| Crystal | Symmetry | System | Method | Result |
|---|---|---|---|---|
| PtSi4C4Sn | P3m1 | - | DFT-LDA | density of states within about 0.2 eV of the Fermi level 0.150 states/eV per atom |
| TiN | Pm-3m | - | DFT-LDA | density of states within about 0.2 eV of the Fermi level 0.772 states/eV per atom |
| Ti4C3 | Cmmm, no. 65 | - | vdW-DF2 | density of states within about 0.2 eV of the Fermi level 0.472 states/eV per atom |
| CdAu2Zr3 | P4/mmm, no. 123 | on the lattice of Zr3Au2In | HSE06 hybrid DFT | density of states within about 0.2 eV of the Fermi level 0.868 states/eV per atom |
| Sn3CdSe4 | P4/mmm, no. 123 | - | DFT (PBEsol) | density of states within about 0.2 eV of the Fermi level 0.122 states/eV per atom |
| AuPtTi6 | Pm-3, no. 200 | - | WC | density of states within about 0.2 eV of the Fermi level 1.154 states/eV per atom |
| Co2CsP2 | I4/mmm, no. 139 | - | DFT-LDA | density of states within about 0.2 eV of the Fermi level 0.451 states/eV per atom |
| Rh2Ti | Cmmm, no. 65 | +0.5% biaxial strain in the (001) plane | HSE06 hybrid DFT | density of states within about 0.2 eV of the Fermi level 0.459 states/eV per atom; energy relative to the unstrained cell 0.720 meV/atom; mean in-plane stress, positive in tension 1.732 GPa |